Calculated properties

compound	symmetry	system	functional	remark	result
hydroxylated wz-ZnO(0001) (5.6 μ-OH nm⁻²)	-	surface Zn atom (bonded to 3 O, and to C of the adsorbate; 1.0 Å below the adsorbate-free surface's top heavy atom) beside reacted GaEt3 (split into C4H10Ga (on O) and C2H5 (on Zn)), adsorption density 0.92 nm⁻²	r²SCAN ΔSCF on r²SCAN+rVV10 geometries	its lab check passed, but had no case like this; the slab has an unscreened polarization field; the slab's own field lowers the top's lines by roughly 0.2 eV against the substrate's; its calibration, in a metal, may not carry over; other products may be lower	BE(Zn 2p3/2) relative to E_vac of the surface prior to adsorption (single-line experimental calibration) 1023.94 eV
monoclinic hafnium(IV) oxide	No. 14	substitutional lanthanum on the hafnium site neighboring copper at an interstitial site, most favourable atomic arrangement for each defect charge	HSE06 hybrid DFT	the supercell may bias an open shell's anisotropy; not checked against measurements	formation energy change ΔE_form at the VBM for defect charge +1 and a -1.5% hydrostatic change in cell volume 386 meV; formation energy change ΔE_form at the VBM for defect charge +1 and a +1.5% hydrostatic change in cell volume -405 meV; formation enthalpy change of the defect in charge state +1 with -2% equibiaxial strain in the (001) plane, Fermi energy at the valence-band edge 730 meV; formation enthalpy change of the defect in charge state +1 with +2% equibiaxial strain in the (001) plane, Fermi energy at the valence-band edge -744 meV; formation energy relative to the unstrained crystal at -1% strain under [100] uniaxial stress, charge +1, Fermi energy at the valence band edge 150 meV; formation energy relative to the unstrained crystal at +1% strain under [100] uniaxial stress, charge +1, Fermi energy at the valence band edge -158 meV
reaction [Al(CH3)2Cl]2(g) + 1/3 [CuI]3(g) → Cu(s) + Al(CH3)2I(g) + Al(CH3)Cl2(g) + CH3(g)	-	-	ωB97M-V with measured sublimation enthalpies	this method missed its lab check	ΔH_298K for the reaction 2.48 eV
formation of CH3C(CH3)OH* and H* from CH3CH(CH3)OH* on the Rh(111) slab with Cp preadsorbed at a surface density of 1.9 nm⁻²	-	in-plane cell area 1.57 nm²	harmonic transition-state theory on optB88-vdW//rev-vdW-DF2	the same calculation in rev-vdW-DF2 missed its lab check on clean surfaces' barriers; any barrier to entering the layer is left out; may be too fast, as any rise to the separated fragments isn't counted	log10 of the unblocked reaction probability per gas-surface encounter at 300 °C (no blocking by the layer) -3.1
amorphous In-Zn oxide (In:Zn = 1:1)	-	O atom (bonded to 3 In and 1 Zn at 1.96 to 2.23 Å), defect-free, quenched sample 5	HSE06 on r²SCAN geometries	such values missed their lab check; a learned potential made the glass	¹⁷O C_Q -1.76 MHz
oxidative attack of H2O2 on the In–As bond of the In(OH)2(H2O)–AsH2 cluster model of InAs in water	-	3 extra explicit H2O, [etchant] = 1 M, multistep oxidation pathway	ωB97M-V/C-PCM//B3LYP-D4	this method missed its lab check; includes the metal's uptake of water; the metal may hold too few waters	Gibbs energy of the intermediate relative to the separated reactants (with the bond whole and no new group other than water on the metal after the oxidant has split, 25 °C) -256.8 kJ/mol; Gibbs free energy change ΔG on going from the separated reactants to the second TS (In–As scission) at 25 °C -264.7 kJ/mol
single Se atom on free-standing monolayer 1H-MoS2 with two S vacancies, one per face, as close together as possible	-	-	HSE06-D3(BJ) on r²SCAN+rVV10 geometries	barely checked against measurements	E_ads at the preferred site (vs. isolated atom, > 0 if bound) 5.70 eV; ΔE vs a pristine-sheet adatom (deepest site) -4.09 eV
gas-phase abstraction reaction of Al(C2H5)3 with CF3 to give Al(C2H4)(C2H5)2 and CHF3	-	-	PW6B95-D3(BJ)//ωB97X-D3(BJ)	-	enthalpy change of the reaction at 298 K -87.5 kJ/mol
HfZrO4	Pc	La on Zr's site next to Ti on Hf's site, polar orthorhombic phase, Hf and Zr in alternate (001) planes, charge 0, spin 1/2, about C1 symmetry, nucleus: O with 2 Zr at 2.04 to 2.17 Å and 1 Hf at 2.13 Å, 2.71 Å from the atom with the most spin	r²SCAN on HSE06 geometries	a lower, rearranged state exists	e²qQ/h for ¹⁷O 1.33 MHz; Voronoi atomic spin population ρ 0.023 electrons
YAG (Y3Al5O12)	Ia-3d	P on Y's site	r2SCAN meta-GGA	-	nearest-neighbour P–O distance, charge state -2 2.00 angstrom; off-centre displacement of the P atom at charge -2 0.99 angstrom
gaseous W(PF3)	-	name: (trifluorophosphine)tungsten	G0W0@ωB97X-D3(BJ)//ωB97X-D3(BJ)	not checked against measurements; a ground state's spin is unsure	ionisation energy of occupied level 7, counted from the highest, degenerate levels grouped 12.7 eV; ionisation energy of occupied level 8, counted from the highest, degenerate levels grouped 13.1 eV; ionisation energy of occupied level 9, counted from the highest, degenerate levels grouped 14.9 eV; ionisation energy of occupied level 10, counted from the highest, degenerate levels grouped 15.4 eV; ionisation energy of occupied level 11, counted from the highest, degenerate levels grouped 15.6 eV; ionisation energy of occupied level 12, counted from the highest, degenerate levels grouped 16.5 eV
silanol-terminated SiO2 (α-cristobalite, (101) face) with 4.9 single ≡Si–OH sites per nm²	-	O atom (in C2H6ClO3Si; bonded to 2 O) of the adsorbed product of the step O-SiMe2Cl* + O3 → O-SiMeCl(OOOMe)* (earlier: SiMe2Cl2 binds at O-H and loses Cl as HCl), adsorption density 0.61 nm⁻²	r²SCAN ΔSCF on r²SCAN+rVV10 geometries	not checked against measurements; the product may have lower forms; less sure, as electrons probably drifted into a level that the hole pulls down	core-level shift of O 1s with respect to the O bonded to 2 O in gaseous O3 -6.37 eV; ΔBE_fs(O 1s) relative to O bonded to 2 O in gas-phase O3 -2.22 eV
an O vacancy near the interface of HfO2/SiO2 on Si0.75Ge0.25(001) strained to Si	-	0.3 Å into the Si0.75Ge0.25 from interface 1, the upper (001) face of Si0.75Ge0.25 against SiO2, total charge 0, reaction: Si-Si + H2S → Si-SH + H-Si	HSE06 hybrid DFT	one path at one site in one model; an end point may not be fully relaxed; not checked against measurements	energy change from the isolated neutral site and gaseous H2S to the initial state -0.72 eV
HfO2/SiO2 (IL)/Si(001)	-	Hf atom (bonded to 7 O at 1.95 to 2.48 Å; 2.5 Å from the defect's centre; 4.7 Å into the amorphous HfO2 from the SiO2/HfO2 interface nearest the channel's upper face) at an O vacancy (charge +2; 4.5 Å into the amorphous HfO2 from the SiO2/HfO2 interface nearest the channel's upper face) in a stack	r²SCAN ΔSCF on HSE06 geometries	atoms' shifts narrowly missed their lab check; one small model of the interface; includes a wider rearrangement of the stack; a final state kept from drawing electrons into an empty level; the frozen core made Hf's shifts 21% too large in test molecules	hafnium 4f binding energy minus its average over the interior of the amorphous HfO2 lacking the defect -0.04 eV
gas-phase dissociation NbF4(NHtBu)⁻ → NbF4⁻ + NHtBu	-	-	ωB97M-V//ωB97X-D3(BJ)	not checked against measurements	reaction energy for dissociation at 0 K 3.36 eV
Pd2Si (dipalladium silicide)	No. 189	substitutional chromium on the palladium site, most stable of the symmetry-inequivalent sites, chemical-potential limits from the pure elements or the onset of spontaneous vacancies, other compounds neglected	RPBE on r²SCAN geometries	not checked against measurements	Cr impurity formation energy in the Pd-rich limit, referenced to bulk Cr 1.10 eV; Cr impurity formation energy in the Si-rich limit, referenced to bulk Cr 0.11 eV
InGaZnO4 (indium gallium zinc oxide)	-	primary O recoil, layered, Ga/Zn-ordered, axes b < a < c, PKA bonded to 2 Ga and 2 Zn, 182-atom supercell, 0 K, recoil along [-0.03 -1 -0.16], 44° from the closest bond direction, impact parameter 0.7 Å to the Ga atom 3.9 Å ahead, single trajectory, recoil energy 17.2 eV	r2SCAN meta-GGA	not checked against measurements	total formation energy of the relaxed residual defects 6.19 eV
Al(CH3)3 adsorbed on Ru(0001) precovered with 3.1 Me-amd per nm²	-	1.59 nm² cell, Me-amd: N,N'-dimethylacetamidinate	rev-vdW-DF2	a pose with a barely broken bond is lower; an adsorbed state may be short-lived; it may split as it lands	adsorbate Al–C bond length 1.97 angstrom
H3PO4-promoted Si–O hydrolysis in water of Si(CH3)3-OH (a cluster model of low-k organosilicate glass)	-	3 extra explicit H2O, [etchant] = 1 M, direct, adduct-free alternative to the lowest pathway found	ωB97M-V/C-PCM//B3LYP-D4	this method missed its lab check	Gibbs energy of activation at 25 °C taken as the largest increase from the reactants or any preceding minimum 87.0 kJ/mol
NH-terminated TiN(111) (1 ML of NH on the sites of the next N layer)	-	I atom (bonded to Hf; accepting an H bond from N; one of 4 alike) of intact adsorbed HfI4, adsorption density 1.08 nm⁻²	RPBE ΔSCF on r²SCAN+rVV10 geometries	not checked against measurements; an idealized termination	I 3d5/2 binding energy shift relative to I bonded to Hf in gas-phase HfI4 (work function of the adsorbate-free surface added) -5.19 eV
wurtzite GaN	P63mc	Be on Ga's site next to Mn on Ga's site, charge +1, spin 1, about Cs symmetry, nucleus: Mn with 4 N at 1.72 to 1.84 Å, part of the defect and with the most spin	r²SCAN on HSE06 geometries	transition-metal guests' couplings missed their lab check; the orbital term is left out, and may be large	isotropic hyperfine constant a of ⁵⁵Mn -61.3 MHz; A_aniso(⁵⁵Mn) (A∥ = A_iso + 2A_aniso) -23.9 MHz
ZrO2(-111) (monoclinic, hydroxylated, bridging OH at 4.5 nm⁻²)	-	Si atom (bonded to H and 3 Cl, and to 2 O of the surface) of intact adsorbed SiHCl3, adsorption density 0.75 nm⁻²	r²SCAN ΔSCF on r²SCAN+rVV10 geometries	not checked against measurements; at best metastable, as a reacted form is lower; a bond of the surface opens	ΔEb(Si 2p3/2) relative to the Si site with bonds to H and 3 Cl in an isolated SiHCl3 molecule -2.71 eV; initial-state Si 2p3/2 binding-energy shift referenced to Si with one H and 3 Cl neighbors in gas-phase SiHCl3 -1.12 eV; core-hole screening (final-state) term of the Si 2p3/2 shift relative to Si bonded to H and 3 Cl in gaseous SiHCl3 -1.59 eV
Si0.5Ge0.5(100)(2×1) with two H per dimer (one on each atom)	-	etch step H2O2(g) → H2O (near the surface, with no covalent bond to it) + O (on a further Ge and a further Si), with the surface's Ge-Si parted (the first reaction of H2O2 near the Ge-Si dimer bond of (*Ge)(*Si)(*SiH)GeH), at a site with one Ge that starts bonded to H at 1.54, Si at 2.40, Si at 2.46 and Ge at 2.44 Å, 1.22 nm² cell	r²SCAN+rVV10	not checked against measurements; one random arrangement of the alloy	product energy minus the sum of the isolated reactant energies -4.74 eV
reaction Ni(iPr-dad)2(g) + 25 O3(g) → Ni(s) + 12 CO2(g) + 4 HCN(g) + 13 H2(g) + 25 O2(g) + H2O(g)	-	iPr-dad: 1,4-diisopropyl-1,4-diazabutadiene	RPBE//rev-vdW-DF2	this method missed its lab check, putting depositions too far uphill	reaction energy without zero-point or thermal corrections -78.49 eV; Gibbs free energy change at 200 °C for gaseous reactants and products each at 1 bar -100.23 eV; Gibbs free energy change at 300 °C for gaseous reactants and products each at 1 bar -104.25 eV; Gibbs free energy change at 400 °C for gaseous reactants and products each at 1 bar -108.25 eV
complex formed between ZrCl4 and GeH3 prior to the gas-phase abstraction yielding ZrCl3 and GeH3Cl	-	spin multiplicity 2	r²SCAN-D4//ωB97X-D3(BJ)	not checked against measurements	ΔH(298 K) relative to separated reactants -20.0 kJ/mol
one excess Ir atom in amorphous carbon hydrogenated to 36 at.% H	-	charge state q = -1, lowest-energy site per supercell, averaged over supercells	r2SCAN meta-GGA	this method missed its lab check; the glass is a bond-switching model; charge or spin leaves the guest in some cells	shortest Ir–X distance (X = any atom) 1.57 angstrom
solid Pb(C9H16NS2)2 (C9H16NS2 has SMILES CCN(C(=S)[S-])C1CCCCC1)	-	molecular crystal, SG P-1, 2 f.u./primitive cell	rev-vdW-DF2	this method missed its lab check on differences between like compounds; probably too high, as the crystal has no thermal expansion or disorder	entropy change on sublimation at 298 K and 1 bar 277 J/(mol K)
gaseous Cr(CO)4(PH3)	-	name: tetracarbonyl(phosphine)chromium	binary-encounter-Bethe (BEB) theory on Hartree-Fock orbitals with an ωB97M-V threshold	not checked against measurements; its ionization threshold is unsure	peak electron-impact TICS 18.3 Å²; electron energy at the ionization cross section maximum 90 eV
Σ11 (113)[1-10] symmetric tilt grain boundary in fcc Ir	-	bicrystal model of 22 sites under tension normal to the boundary plane, in-plane strain held at zero, 0 K, min. width 2.7 Å, boundary-to-boundary distance 13 Å, 450 eV basis cutoff	r2SCAN meta-GGA	not checked against measurements	last normal stress before it first gives way 36.6 GPa
MgO (magnesium monoxide)	-	substitutional phosphorus on the oxygen site, q = -1	HSE06 (partly with r²SCAN force constants) + T-matrix	not checked against measurements; the defect's scattering is probably a little low; a charged defect's resonance can depend on the cell's size	lowest frequency of resonant phonon scattering, identified from phase shifts, sharp or broad 5.8 THz
gaseous InH2(NMe3)	-	name: dihydrido(trimethylamine)indium	binary-encounter-Bethe (BEB) theory on G0W0 levels//ωB97X-D3(BJ)	this method missed its lab check	peak electron-impact TICS 17.2 Å²
H interstitial near where SiO2 meets the (1-100) face of GaN	-	amorphous SiO2 layer, 2.1 Å away from interface 1, bonded to 1 oxygen when the charge is +1 and to 1 gallium when it is -1	TASK	one site in one model; the H stays a proton, with its electrons on the stack's own atoms; its depth differs with its charge; the same calculation in HSE06 missed its lab check	U_eff (q = 0) -0.28 eV